Computed values

| Crystal | System | Functional | Remark | Result |
|---|---|---|---|---|
| an extra F atom in amorphous Ta50N32O18 | mean over cells, without zero-point energy | DFT-r2SCAN | not checked against measurements; a cell of the glass isn't fully settled; the settled glass's own saddles weren't calculated, which makes the barrier unsure; for H in metallic glasses such barriers are mostly above the measured ones; a learned potential made the glass | per-atom activation energy of the permeation coefficient with F2 gas as the reference state -1.37 eV |
| single O atom inserted into amorphous Ru80P20 | averaged over cells, excluding ZPE | RPBE on rescaled r²SCAN geometries | not checked against measurements; for H in metallic glasses such barriers are mostly above the measured ones; a learned potential made the glass | E_a,perm (per atom, vs. triplet O2 gas) 1.13 eV |
| an extra O atom in amorphous Ru50Zr50 | mean over cells, without zero-point energy | DFT-r2SCAN | not checked against measurements; for H in metallic glasses such barriers are mostly above the measured ones; a learned potential made the glass | E_a,perm (per atom, vs. triplet O2 gas) -2.92 eV |
| single Cl atom inserted into amorphous W36Si14N50 | in one cell, at the highest saddle of the easiest endless path, with nearby atoms N 2.33, W 2.34, N 2.48, W 2.77, W 2.88 Å away, without zero-point energy | PBEsol on rescaled r²SCAN geometries | not checked against measurements; a cell of the glass isn't fully settled; the settled glass's own saddles weren't calculated, which makes the barrier unsure; for H in metallic glasses such barriers are mostly above the measured ones; a learned potential made the glass | per-atom activation energy of the permeation coefficient with Cl2 gas as the reference state 3.03 eV; E_a for diffusion 4.19 eV |
| single N atom inserted into amorphous Ta50N32O18 | in a single cell, highest saddle point of the easiest unbounded migration path, Ta neighbours at 1.95, 1.96, 2.02, 2.15 Å, ZPE-uncorrected | PBEsol on rescaled r²SCAN geometries | not checked against measurements; exchange with the host's own atoms wasn't searched, and may be easier; for H in metallic glasses such barriers are mostly above the measured ones; a learned potential made the glass | per-atom activation energy of the permeation coefficient with N2 gas as the reference state 0.54 eV |
| single H atom inserted into amorphous Ta50C25N25 | averaged over cells, excluding ZPE | DFT-r2SCAN | not checked against measurements; the chain of hops may not join up in DFT; a cell of the glass isn't fully settled; the settled glass's own saddles weren't calculated, which makes the barrier unsure; for H in metallic glasses such barriers are mostly above the measured ones; a learned potential made the glass | per-atom activation energy of the permeation coefficient with H2 gas as the reference state 1.02 eV; E_a for diffusion 1.52 eV |